DFT results

## Mn₂RuGe(100) surface (space group Ama2, #40), 4.1 Å film
RPBE results
E_vac − EF: 4.40 eV